First-principles data

HSE06+TS (on r2SCAN+rVV10's structures) gives Sn₂(OH)Cl₂F₃ (P1) (scheme: MBD-FI, parts: layers) a HSE06+TS exfoliation energy of 31.0 meV/Å². HSE06+TS predicts that Zr₂TeI₂ (P6₃/mmc) (scheme: MBD-FI, parts: layers) has a HSE06+TS exfoliation energy of 28.6 meV/Å². HSE06+TS (on r2SCAN+D4's structures) predicts that LiOH (P4/nmm) (scheme: MBD-FI, parts: layers) has a HSE06+TS exfoliation energy of 104.4 meV/Å². HSE06+TS (on r2SCAN+rVV10's structures) gives BeReON₂H (Pm) (scheme: MBD-FI, parts: layers) a HSE06+TS exfoliation energy of 119.0 meV/Å². HSE06+TS (on r2SCAN+U+rVV10's structures, with its gain from restacking) predicts that CrOF (P3̄) (scheme: MBD-FI, parts: layers) has a HSE06+TS exfoliation energy of 31.4 meV/Å². HSE06+TS (on r2SCAN+D4's structures) gives CdI2-type HfTe₂ (scheme: MBD-FI, parts: layers) a HSE06+TS exfoliation energy of 23.9 meV/Å². HSE06+TS predicts that GaO (P6₃/mmc) (scheme: MBD-FI, parts: layers) has a HSE06+TS exfoliation energy of 44.1 meV/Å². HSE06+TS (on r2SCAN+U+rVV10's structures) predicts that Cu(NO3)2 (P21/c) (scheme: MBD-FI, parts: layers) has a HSE06+TS exfoliation energy of 8.0 meV/Å². HSE06+TS predicts that TaSeBr (C2/m) (scheme: MBD-FI, parts: layers) has a HSE06+TS exfoliation energy of 23.5 meV/Å². HSE06+TS (on r2SCAN+rVV10's structures) gives CaBiO₂Cl (I4mm) (scheme: MBD-FI, parts: layers) a HSE06+TS exfoliation energy of 59.4 meV/Å². HSE06+TS (on r2SCAN+U+rVV10's structures) gives Mn₇(As₃O₆)₂(OH)₈ (R3̄) (scheme: MBD-FI, parts: layers) a HSE06+TS exfoliation energy of 12.5 meV/Å². HSE06+TS (on r2SCAN+rVV10's structures) predicts that In₁₀Ga₄Se₂₁ (P31c) (scheme: MBD-FI, parts: layers) has a HSE06+TS exfoliation energy of 19.5 meV/Å².